We ran rVV10 on Bi<sub>2</sub>SbGaS<sub>6</sub> (space group R3m) (at 1.5 GPa) and found that its hole mass (harmonic mean over directions) is 0.535 m_e.